Computed values

1. SrLi₂As₂ (I4/mmm), start: HSE06: G₀W₀@HSE06 min. Eg^dir (G0W0, HSE06 start) 1.37 eV, smallest vertical gap relative to the band gap Eg, both from HSE06-based G₀W₀ 0.71 eV
2. CaGa₂O₇B₂ (Ama2): HSE06 theoretical Eg (direct) 5.84 eV, volumetric mass density 3.17 g cm⁻³, energy relative to competing phases 18 meV atom⁻¹
3. Zr₂Li₈N₅ (Imm2): r2SCAN atomic volume 10.9 Å³/atom
4. Nb₂PdTlO₈ (P1̄): r2SCAN volumetric mass density 6.97 g cm⁻³, energy relative to competing phases 120 meV atom⁻¹, crystal binding energy relative to isolated atoms 5.36 eV atom⁻¹
5. NbLuSr₂O₆ (I4/m): G₀W₀@r²SCAN G0W0-corrected r2SCAN minimum direct band gap 5.23 eV, lowest direct bandgap relative to the fundamental bandgap (one-shot GW from r2SCAN) 0.00 eV
6. Pb₂SO₄F₂ (C2/c): r²SCAN+rVV10 magnetization M 0.00 μB per atom
7. NiCs₃O₄ (I4̄2m): r²SCAN+rVV10 E_form -1.16 eV atom⁻¹
8. V₂NaSiO₆ (Cc): r²SCAN+U E_form -2.65 eV atom⁻¹
9. Mo₂W₂Na₃O₁₂ (P4/mmm): r2SCAN magnetization M 0.00 μB per atom
10. Rb₃As₇ (Cc): r²SCAN+rVV10 E_form -0.43 eV atom⁻¹
11. CsIO₄ (I4₁/a): HSE06 theoretical Eg (direct) 4.73 eV
12. MnBaTeO₆ (Imma): r²SCAN+U volumetric mass density 5.71 g cm⁻³, energy relative to competing phases 96 meV atom⁻¹
13. Pa₃As₄ (I4̄3d): r2SCAN E_form -1.18 eV atom⁻¹
14. Zn3Al2Te6 (Cm): HSEsol atomic volume 29.5 Å³/atom
15. CrNaF₃ (Pnma): r2SCAN largest altermagnetic band splitting 0.01 eV, average altermagnetic spin splitting 0.001 eV, energy of the lowest non-altermagnetic order relative to the lowest altermagnetic order 2.2 meV per magnetic atom
16. Ni₃Th₂S₂ (P2₁/m): r2SCAN magnetization M 0.00 μB per atom